When Ge₂Se₃S (space group No. 1) is calculated with LDA (remark: doubtful: it includes the strain energy of another functional's geometry), the ΔH_mix relative to GeSe₂ (Fdd2) and GeS₂ (Fdd2) is -1.602 meV per atom.